Task: estimate the GGA-PBEsol result for rhombohedral PtAu (space group R3̄m).
Answer: intrinsic (phonon-limited) resistivity along the easy transport direction at 300 K 8.07 μΩ·cm, electrical resistivity anisotropy ratio (max/min) 1.01, electron-phonon resistivity at 77 K in the Ziman approximation 1.63 μΩ·cm, temperature coefficient of the phonon-limited resistivity at 300 K 0.35 % per K, Drude relaxation time at 300 K 15.2 fs and unscreened plasma energy ħω_p calculated with the PBEsol functional 6.30 eV

Q: What does GGA-PBEsol give for YMgCd2 (space group Fm-3m)?
A: The intrinsic (phonon-limited) resistivity along the easy transport direction at 300 K is 11.31 μΩ·cm, the electrical resistivity anisotropy ratio (max/min) is 1.00, the electron-phonon resistivity at 77 K in the Ziman approximation is 2.21 μΩ·cm, the temperature coefficient of the phonon-limited resistivity at 300 K is 0.35 % per K, the Drude relaxation time at 300 K is 15.6 fs and the unscreened plasma energy ħω_p calculated with the PBEsol functional is 5.27 eV.

Q: What does GGA-PBEsol give for MgPt (space group P4/mmm)?
A: The intrinsic (phonon-limited) resistivity along the easy transport direction at 300 K is 2.11 μΩ·cm, the electrical resistivity anisotropy ratio (max/min) is 1.39 and the ρ(300 K) for 8 nm × 8 nm wire is 11.2 μΩ·cm.

Q: What does GGA-PBEsol give for orthorhombic Ba₃Al₂Ge₂ (space group Immm)?
A: The intrinsic (phonon-limited) resistivity along the easy transport direction at 300 K is 46.86 μΩ·cm, the electrical resistivity anisotropy ratio (max/min) is 25.09, the electron-phonon resistivity at 77 K in the Ziman approximation is 19.42 μΩ·cm, the temperature coefficient of the phonon-limited resistivity at 300 K is 0.352 % per K, the Drude relaxation time at 300 K is 10.6 fs and the unscreened plasma energy ħω_p calculated with the PBEsol functional is 2.12 eV.